First-principles data

| Formula | Theory | Remark | Result |
|---|---|---|---|
| GB diffusion of S in the Σ5 (310)[001] symmetric tilt GB of fcc Cu | DFT-PBEsol | the same calculation in r2SCAN missed its lab check | energy penalty for substitutional occupancy by S relative to its most stable state there 0.00 eV; relative energy of the substitutional S–vacancy pair on Cu sites, referenced to the most stable S state there 0.46 eV; interstitial or interstitialcy S defect energy, with the most stable S state there as zero 0.31 eV |
| S diffusion in bulk fcc Rh | DFT-r2SCAN | this method missed its lab check | energy penalty for substitutional occupancy by S relative to its most stable state there 0.00 eV; relative energy of the substitutional S–vacancy pair on Rh sites, referenced to the most stable S state there 1.12 eV; interstitial or interstitialcy S defect energy, with the most stable S state there as zero 0.86 eV |